| Crystal | Symmetry | System | Theory | Remark | Result |
|---|---|---|---|---|---|
| (110)-oriented intermetallic Nb2MoNi surface | P4/mmm | thickness t = 4.5 Å | r2SCAN+rVV10 | - | density of states within about 0.2 eV of the Fermi level 0.739 states/eV per atom |
| tetragonal barium tungstate | - | point defect In_W, 1 out of 8 | BLYP | - | net spin moment of the cell 3 μB; largest spin moment on one atom 0.667 μB |
| (110)-oriented intermetallic Fe2Ni3Cu surface | P4/mmm | thickness t = 10.5 Å | r2SCAN+rVV10 | - | work function 4.7 eV |
| W3VSe5Te3 | Pm | - | rev-vdW-DF2 | - | formation energy -0.4 eV/atom |
| Sc2BiSbSe6 | Cm | - | HISS+SOC | - | computed band gap 0.8 eV |
| NaLiNb2Se4 (sodium lithium niobium selenide) | P-3m1 | (10-10) surface, thickness t = 12.1 Å | r2SCAN | - | work function 4.4 eV |
| Zr3TiMo2N6 (zirconium titanium molybdenum nitride) | C2/m | (110) surface, thickness t = 8.9 Å | r2SCAN+D3(BJ) | - | work function 2.5 eV |
| Ta3VW4 | P4/mmm | (110) surface, 4.5 Å film | PBEsol+DMFT | - | largest lasting moment of a d shell in the paramagnet 0.222 μB; largest instantaneous moment of a d shell 1.835 μB; mass enhancement of the quasiparticles 1.036 |
| intermetallic TaV5W6 | Immm | - | r2SCAN+SOC | - | density of states within about 0.4 eV of the Fermi level 0.851 states/eV per atom |
| (110)-oriented intermetallic Fe3CoPt4 surface | P4/mmm | thickness t = 7.6 Å | r2SCAN | - | mean distance to the nearest neighbour 2.626 Å; distance between the film's outermost nuclei 5.763 Å; shortest distance between two atoms 2.600 Å |
| V3W3Mo2 | Immm | (010) surface, 10.9 Å film | r2SCAN+SOC | - | density of states within about 0.2 eV of the Fermi level 0.717 states/eV per atom |
| LaY4As5 (lanthanum yttrium arsenide) | C2/m | (110) surface, thickness t = 7.8 Å | HSE06 | doubtful: this k-mesh is coarse for a metal | ionization energy 4.3 eV |
| BaSrGa4O8 (barium strontium gallium oxide) | Imm2 | point defect Pb_Ga, 1 out of 8 | LDA | - | net spin moment of the cell 0.987 μB; largest spin moment on one atom 0.185 μB |
| (010)-oriented Cs2CaClI3 surface | Immm | thickness t = 9.1 Å | HSE06 | - | computed band gap 4.5 eV |
| intermetallic Ba3Au3Ag2 | P21/m | point defect In_Ag, 1 out of 8 | r2SCAN | - | lattice constant a 4.821 Å; lattice constant b 16.76 Å; lattice constant c 6.436 Å; mean distance from the doped site to its 10 nearest neighbours 3.302 Å; change in volume per atom -0.008 % |
| intermetallic NbRhCo2 | P4/mmm | - | MS1 | doubtful: the cells may differ in a second way, such as a distortion that only some of them made, so their differences needn't come from the stated change | density of states within about 0.4 eV of the Fermi level 0.625 states/eV per atom |
| Y3ZnGa3Ge2 (yttrium zinc gallium germanide) | P-62m | - | r2SCAN+SOC | - | density of states within about 0.2 eV of the Fermi level 0.299 states/eV per atom |
| (100)-oriented BZrN2Cl surface | I-4m2 | thickness t = 7.8 Å | HSE06@PBE | - | ionization energy 7.2 eV |
| intermetallic Ta3Mo5 | Im-3m | point defect W_Mo (next to 8 Mo), 1 out of 20 | HSE06 | - | density of states within about 0.4 eV of the Fermi level 0.473 states/eV per atom |
| intermetallic LaScZn8Ga4 | C2/m | - | r2SCAN | - | density of states within about 0.4 eV of the Fermi level 0.292 states/eV per atom; energy of mixing from ScZn4Ga2 and LaZn4Ga2 in the Cmmm structure 15.85 meV/atom |
| cesium dibromoiodide (CsIBr2) | R-3m | (10-10) surface, thickness t = 14.8 Å | LDA | - | ionization energy 6.0 eV |
| (010)-oriented intermetallic TaIr2 surface | Cmmm | thickness t = 18.0 Å | r2SCAN | - | mean distance to the nearest neighbour 2.722 Å; distance between the film's outermost nuclei 15.91 Å; shortest distance between two atoms 2.696 Å |
| scheelite-type dysprosium vanadate | - | - | sX-LDA | doubtful | net magnetic moment 0.8 μB/atom |
| TiV3In2C2 (titanium vanadium indium carbide) | P3m1 | - | PBEsol | - | density of states within about 0.4 eV of the Fermi level 0.605 states/eV per atom |